Simulation summary

Crystal, Symmetry, System, Method, Remark, Surface formation energy [J m⁻²]
MgScRhPt, F-43m, "(110) surface, 8.9 Å film", HSE06, doubtful: it includes the strain energy of another functional's geometry, 1.55
lithium tin sulfide LiSnS₂, R3̄m, "(112̄0) slab, d_slab = 9.4 Å", PET-MAD-S 1.6 (machine-learned potential), -, 0.12
Nb-Ru compound Nb₃Ru, Cmcm, "(1 1 0) slab, d_slab = 10.4 Å", PBEsol, -, 3.08
gold germanide Au₁₂Ge, Im3̄, "(0 0 1) slab, d_slab = 7.7 Å", r2SCAN, -, 0.82
LaTaN₂O(0 1 0) slab, Pbcm, d_slab = 11.2 Å, HSE06, -, 1.35
ytterbium cerium selenide YbCeSe₃, Cmcm, "(1 0 0) slab, d_slab = 6.0 Å", PET-OMat-S (machine-learned potential), -, 0.81
Sc-Ta-Co-Bi compound ScTaCo₂Bi₂, Pmn2₁, "(1 1 0) slab, d_slab = 7.7 Å", SevenNet-0 (machine-learned potential), -, 1.30
rubidium difluoroiodate(1 0 0) slab, Pca2₁, d_slab = 8.4 Å, HSE06, -, 0.18
W-Cr compound W₅Cr, C2/m, "(1 0 0) slab, d_slab = 9.3 Å", MS-B86bl, doubtful: it includes the strain energy of another functional's geometry, 3.94
V-Ru compound V₃Ru₂, P4/mmm, "(1 1 0) slab, d_slab = 4.2 Å", vdW-DF3-opt1, doubtful: it includes the strain energy of another functional's geometry, 2.82
Ca-Mg-Ni compound Ca₂MgNi₂, Immm, "(1 0 0) slab, d_slab = 6.2 Å", HSE06, doubtful: it includes the strain energy of another functional's geometry, 0.93
ordered BaSe₀.₅Te₀.₅(0 0 1) slab, Pmmn, d_slab = 9.6 Å, SevenNet-l3i5+D3(BJ) (machine-learned potential), -, 0.58
Y-Pd-Ag-Ga compound Y₄PdAg₂Ga, R3̄m, "(101̄0) slab, d_slab = 4.3 Å", HSE06, doubtful: it includes the strain energy of another functional's geometry, 1.16
Sn4SbP2, R-3m, "(10-11) surface, 10.5 Å film", optB88-vdW, doubtful: it includes the strain energy of another functional's geometry, 0.55
yttrium lutetium oxide YLuO₃, R3c, "(112̄0) slab, d_slab = 11.4 Å", SevenNet-0+D3(BJ) (machine-learned potential), -, 1.57
Sr-Ga-Bi compound Sr₄GaBi, C2/c, "(1 1 0) slab, d_slab = 15.1 Å", r2SCAN, doubtful: a label or description may not fit the structure that was computed, 0.41
Ca-Pt-Ga compound CaPtGa, P6̄m2, "(112̄0) slab, d_slab = 6.4 Å", MS-PBEl, doubtful: it includes the strain energy of another functional's geometry, 1.11
Ca2LaCu4Ga2, C2/m, "(001) surface, 16.1 Å film", PBEsol, -, 0.87
ScZrPtPd, F-43m, "(110) surface, 4.6 Å film", r2SCAN, -, 1.29
gold antimonide Au₈Sb, I4/mmm, "(1 1 0) slab, d_slab = 12.6 Å", MS0, doubtful: it includes the strain energy of another functional's geometry, 1.07
Ba-Mg-Au compound BaMg₂Au, R3m, "(112̄0) slab, d_slab = 4.8 Å", PBEsol, -, 0.59
Zr-Ti-Cu compound Zr₂TiCu, P4/mmm, "(1 1 0) slab, d_slab = 4.3 Å", HSE06, doubtful: it includes the strain energy of another functional's geometry, 1.56
Hf-Ni-Zn-In compound Hf₂Ni₄ZnIn, P3̄m1, "(101̄0) slab, d_slab = 7.2 Å", r2SCAN, -, 2.29
CrB-type LaGa(1 0 0) slab, -, d_slab = 4.5 Å, HSE06, doubtful: it includes the strain energy of another functional's geometry, 1.01
Pt-Ni-Sn compound Pt₄Ni₃Sn, I4/mmm, "(1 0 0) slab, d_slab = 3.9 Å", PBEsol, -, 2.08
BaPdGeSi₂(1 0 0) slab, I4mm, d_slab = 8.8 Å, LDA, doubtful: it includes the strain energy of another functional's geometry, 0.99
Ge2Sb2SeTe4, Cm, "(010) surface, 8.9 Å film", HSE06, doubtful: it includes the strain energy of another functional's geometry, 0.16
GaB₂P₃(1 0 0) slab, Imm2, d_slab = 6.7 Å, N12, doubtful: it includes the strain energy of another functional's geometry, 1.12
Ni-Au-In compound Ni₃Au₂In₂, R3̄m, "(0001) slab, d_slab = 20.0 Å", PBEsol, -, 1.30
ordered Mg₀.₂₅Cd₀.₅Zn₀.₂₅S(112̄0) slab, R3m, d_slab = 6.0 Å, SevenNet-l3i5+D3(BJ) (machine-learned potential), -, 0.64
Sc₃SiSe₂(1 0 0) slab, Immm, d_slab = 7.6 Å, r2SCAN, -, 1.25
calcium tin oxide Ca₆Sn₂O, Fm3̄m, "(1 1 1) slab, d_slab = 22.5 Å", PBEsol+D3(BJ), doubtful: it includes the strain energy of another functional's geometry, 1.17